Simulation summary

Zn<sub>2</sub>SnO<sub>4</sub> (P<sub>4122</sub>):W_Zn 6.25%, 1.5×10²¹ cm⁻³, periodic array of neutral dopants, site beside 6 O, at the undoped r2SCAN lattice, site symmetry 2, no spin-orbit coupling by r²SCAN (remark: the same calculation in HSE06 missed its lab check) → Fermi energy E<sub>F</sub> above the valence-band maximum (VBM) 3.426 eV, increase in the optical absorption threshold energy 1.404 eV, electron effective mass from the plasma frequency 0.492 m_0, unscreened plasma energy ħω_p 2.08 eV
Zn<sub>2</sub>SnO<sub>4</sub> (P<sub>4122</sub>):Ga_Zn 6.25%, 1.5×10²¹ cm⁻³, periodic array of neutral dopants, site beside 6 O, at the undoped r2SCAN lattice, site symmetry 2, no spin-orbit coupling by r²SCAN (remark: the same calculation in HSE06 missed its lab check; another form is close in energy, and other methods may prefer it) → Fermi energy E<sub>F</sub> above the valence-band maximum (VBM) 3.350 eV, increase in the optical absorption threshold energy 1.338 eV, electron effective mass from the plasma frequency 0.471 m_0, unscreened plasma energy ħω_p 2.12 eV
Cl-substituted anatase TiO<sub>2</sub> (I41/amd) ([Cl] = 4.6×10²⁰ cm⁻³, 0.781% of O sites), periodic array of neutral dopants, at the undoped r2SCAN lattice, site symmetry m, no spin-orbit coupling by LAK on r²SCAN geometries (remark: the same calculation in HSE06 missed its lab check; another form is close in energy, and other methods may prefer it) → Fermi energy E<sub>F</sub> above the valence-band maximum (VBM) 2.989 eV, electron effective mass from the plasma frequency 0.831 m_0, unscreened plasma energy ħω_p 0.871 eV
BP (F-43m) with Se on 6.25% of the P sites (2.7×10²¹ cm⁻³), periodic array of neutral dopants, at the undoped r2SCAN lattice, no spin-orbit coupling by r²SCAN (remark: the same calculation in HSE06 missed its lab check) → Fermi energy E<sub>F</sub> above the valence-band maximum (VBM) 1.844 eV, electron effective mass from the plasma frequency 0.452 m_0, unscreened plasma energy ħω_p 2.86 eV
BP (F-43m) with C on 3.12% of the B sites (1.3×10²¹ cm⁻³), periodic array of neutral dopants, at the undoped r2SCAN lattice, no spin-orbit coupling by HSE06 on r²SCAN geometries (remark: this method missed its lab check; the Fermi level is uncertain) → Fermi energy E<sub>F</sub> above the valence-band maximum (VBM) 2.118 eV